DFT results

PdTi3Ge2Si2 (Pm) by revPBE => calculated bandgap 0.00 eV
ordered In0.5Al0.5P0.5As0.5 (R3m), biaxial ε_∥ = +2%, (10-10) plane by HSE06@PBE => calculated bandgap 1.14 eV